Calculated properties

Nb5S2 (space group C2/c) | r2SCAN meta-GGA | bulk modulus K: 190 GPa
BaY4Si5O17 (space group P2_1/m) | r2SCAN meta-GGA | hole mass along an axis tilted 7° from [10−1]: 8.9 m_0 | hole mass along an axis tilted 6° from [101]: 17 m_0 | hole effective mass along the b axis: 23 m_0
Co3Ni3Rh2 (space group Pmmn) | r2SCAN meta-GGA | mean net atomic charge of Co from Bader analysis: 0.27 e | mean net atomic charge of Ni from Bader analysis: -0.01 e | mean net atomic charge of Rh from Bader analysis: -0.40 e
Cs2RbTaPo4 (space group I-42m) | r²SCAN+rVV10 | cohesive energy (E_coh): 3.28 eV atom⁻¹ | ρ_calc: 6.01 g/cm^3 | heat of formation with spin-orbit effects included: -0.650 eV atom⁻¹
CsCuGeF6 (space group C2) | r2SCAN meta-GGA | ΔHf: -2.47 eV atom⁻¹
SrNiIn3 (space group I4mm) | r2SCAN meta-GGA | bare conduction-electron plasma energy Ep: 5.22 eV | lowest plasmon frequency: 11.16 eV | quasi-static Q_LSPR (−ε1/ε2) at 633 nm: 0.40 | fraction of incident sunlight absorbed by an opaque specimen: 37 % | daylight transmittance of a 10 nm film: 30 % | width of the photon-energy range with hyperbolic dispersion: 0.00 eV
Ra3VO5 (space group I4/mcm) | HSE06 hybrid DFT | theoretical bandgap: 2.58 eV
La3Ni2Si2N3 (space group I4/mmm) | r2SCAN meta-GGA | CIE L*: 60 | CIELAB a*: -4 | color parameter b*: -6 | CIELAB chroma C*: 7
CsTl2AtF2 (space group P2_1/m) | r²SCAN+rVV10 | Vzz(F): 3.48 ×10²¹ V/m² | F-site field-gradient asymmetry parameter: 0.48
Ba4SrBi3O12 (space group C2/m) | r2SCAN meta-GGA | ΔHf: -2.15 eV atom⁻¹
Nb(O2)F5 (space group Imm2) | r²SCAN+rVV10 | Nb 4d PDOS per atom integrated over occupied states: 2.2 | mean energy of the filled niobium 4d states measured from the valence band edge: -5.96 eV | O 2p PDOS per atom integrated over occupied states: 3.7 | mean energy of the filled oxygen 2p states measured from the valence band edge: -4.47 eV | F 2p PDOS per atom integrated over occupied states: 5.4 | mean energy of the filled fluorine 2p states measured from the valence band edge: -4.55 eV
TlMo3Te3 (space group P6_3/m) | r²SCAN+rVV10 | DOS at EF with SOC: 0.06 per eV per atom
NiGaCrO4 (space group Imma) | r²SCAN+U | distance to the convex hull: 5 meV/atom | ρ_calc: 5.74 g/cm^3
Ti5O9 (space group P-1) | r²SCAN+U | me* (DOS): 14 m_0 | CB effective density of states at 300 K: 1.3e+21 per cm³ | energy distance to the next-lowest conduction band with the same spin orientation: 0.00 eV | effective hole mass: 37 m_0 | mdh*: 11 m_0 | Nv at 300 K: 8.9e+20 per cm³
In4VCl6 (space group P4/mnc) | r²SCAN+U+rVV10 | mean atomic spin moment of vanadium including its induced spin density: 3 μB
Ti2RhGa3 (space group P63/mmc) | r2SCAN meta-GGA | distance between the nearest rhodium and gallium atoms: 2.48 Å | smallest gallium–gallium separation d_min: 2.55 Å | smallest titanium–titanium separation d_min: 2.72 Å